Calculated properties

Task: estimate the DFT-r2SCAN result for SrLaAlTiO6 (I-4).
Answer: net magnetization 0.00 μB per atom

Q: What does DFT-HSE06 give for CoGa2O4 (Imma)?
A: The volume per atom is 10.2 A^3/atom.

Q: What does r2SCAN+rVV10 give for TlCo3S5 (C2/m) (remark: with spin-orbit coupling)?
A: The energy above the convex hull of competing phases is 31 meV atom⁻¹.

Q: What does DFT-r2SCAN give for VRe2C2 (P6_3/mmc)?
A: The bulk modulus is 367 GPa.

Task: estimate the r2SCAN+U result for NiFeAs4O8 (P-4b2).
Answer: heat of formation -1.39 eV per atom

Q: What does DFT-r2SCAN give for quartz-type BAsO4 (P3_121)?
A: The heat of formation is -1.79 eV per atom.

Q: What does DFT-PBEsol give for LiMgCu4 (F-43m)?
A: The calculated band-gap energy is 0.00 eV.

Task: estimate the DFT-r2SCAN result for TiRe2FeAl2(11-2) surface (C2/m).
Answer: work function φ 4.56 eV

Task: estimate the DFT-HSE06 result for Tl3YO6 (Ia-3).
Answer: calculated minimum direct energy gap 1.66 eV, crystallographic density D_x 8.95 g/cm3 and energy above the convex hull of competing phases 27 meV atom⁻¹

Q: What does BEEF-vdW give for the H_i defect in Pt3InSn5 (Imm2) (remark: in a cell of 18 atoms)?
A: The interstitial hydrogen binding energy is -1.00 eV and the volume change on inserting one H atom is 7.7 Å3.

Q: What does DFT-r2SCAN give for zeta-Nb2O5?
A: The bulk modulus is 122 GPa.

Task: estimate the DFT-HSE06 result for Lu3AlC3 (Pnma).
Answer: calculated minimum direct energy gap 0.51 eV and calculated fundamental gap including spin–orbit effects 0.47 eV